DFT results

[PBEsol (partly with r2SCAN force constants) + T-matrix and Boltzmann transport] 4H-SiC in P63mc, Ag on Si's site, 4H polytype, hexagonal (h) Si site, neutral, 3 unpaired electrons, 1e20 defects/cm³, averaged over directions (remark: the same calculation in r2SCAN missed its lab check; leaves out scattering by the defect's spin or reorientation; from a small supercell, whose images affect the defect strongly): lattice thermal conductivity at room temperature with defect scattering from the mass difference only = 169 W/(m·K), lattice thermal conductivity κL at room temperature including only the force-constant perturbation of the defect = 233 W/(m·K)